Computed values

Y-Co-Pd compound Y4CoPd in #15, (010) surface plane, film 13.1 angstroms in thickness; PBEsol; electron work function: 3.08 eV
Ta-Nb-Co compound TaNb6Co6 in #166, (10-11) surface plane, film 8.4 angstroms in thickness; PBEsol; electron work function: 4.21 eV
Au-Bi compound AuBi, (001) slab, ≈12 Å thick, Au → Cu substitution at the outermost Au sites; PBEsol; electron work function: 4.21 eV
Pd2AuIn2, (100) film, about 11 Å thick (on the ordered crystal's own axes), with Sb for the outermost In; r2SCAN; electron work function: 4.59 eV
tetragonal NbO3Sr, (100) surface plane, film 5.7 angstroms in thickness; PBEsol; electron work function: 2.92 eV
Hf-Zn-Sn compound Hf6ZnSn2, (10-10) slab, ca. 13 Å thick, in the ordered crystal's own setting, outermost Sn sites occupied by Sb; LDA; electron work function: 3.77 eV
Ta5W4Al in P4/mmm, (110) surface, 9.2 Å film; HSE06; electron work function: 4.96 eV
ordered PdIn0.75Al0.25 in #123, (110) surface plane, film 6.6 angstroms in thickness; HSE06; electron work function: 4.55 eV
Zr5C4N in Immm, (010) surface, 7.0 Å film; HSE06 (remark: doubtful); electron work function: 3.34 eV
BaFe2H6, (10-11) film, about 9 Å thick (on the ordered crystal's own axes); HSE06; electron work function: 3.26 eV
Sc-Pd-Ga compound ScPdGa in #187, (11-20) surface plane, film 6.5 angstroms in thickness; HSEsol; electron work function: 4.44 eV
ruthenium(IV) oxide in #12, (100) surface plane, film 6.9 angstroms in thickness; r²SCAN+rVV10; electron work function: 5.78 eV [lab value: RuO2 (P42/mnm): work function 5 eV]